Simulation summary

Compound; System; Method; Remark; Result
β-Si₃N₄ (101̄0) surface without adsorbates; "surface N atom (bonded to 2 Si; level with the surface's top heavy atom; one of 6 alike)"; HSE06 ΔSCF on r2SCAN+rVV10 geometries; its lab check passed, but had no case like this; "N 1s binding energy (referenced to the vacuum level, calibrated to one measured line) 400.94 eV; nitrogen 1s core-electron binding energy shift (ΔCEBE) from the same level in the substrate -2.64 eV"
dehydrated amorphous SiO₂ surface exposing strained silicon atoms and bearing 1.4 free OH groups per square nanometer; "N atom (in C4H12NSi; bonded to 2 C and Si; accepting an H bond from O) of reacted SiH2(NEt2)2 (split into C4H12NSi (on O) and C4H10N (on Si)), at a coverage of 0.69/nm²"; HSE06 ΔSCF on r2SCAN+rVV10 geometries; "its lab check passed, but had no case like this; one small patch, and a learned potential made the glass; the surface is metastable, as it has a lower form; other products may be lower"; E_B(N 1s) (adsorbate-free surface E_vac = 0, calibrated to one experimental line) 404.23 eV